Simulation summary

## monoclinic Cd2SeTe5Zn4 in Cm
BLYP results
conduction-band effective mass: 0.07 m0